DFT results

formula; symmetry; system; theory; result
orthorhombic MnCoGe(100) surface; -; -; r2SCAN; workfunction 3.95 eV
Ta7TeS13; R3; metal: Li, role: anode; r2SCAN+rVV10; "mean Li half-cell voltage on discharge to 0.05 V 1.34 V; Li storage capacity down to 0.05 V 414 mAh/g; volume change on Li uptake down to 0.05 V 84 %"